{"formula": "Cu3AsSe2S2", "sg": "Fmm2", "xc": "r2SCAN+SOC", "remark": "The undoped crystal's own electrons and holes change the coefficient by 10 μV/K or more up to 10²¹ per cm³ at 300 K, up to 10²¹ at 600 K and up to 10²¹ at 900 K, and the second set's often at heavier doping and lower temperature too. Those values hang on the overlap, and on giving electrons and holes the same relaxation time. r2SCAN can close a real gap", "intrinsic Seebeck coefficient along the c axis at 300 K [μV K⁻¹]": 48, "intrinsic Seebeck coefficient along the c axis at 600 K [μV K⁻¹]": 82, "intrinsic Seebeck coefficient along the c axis at 900 K [μV K⁻¹]": 102}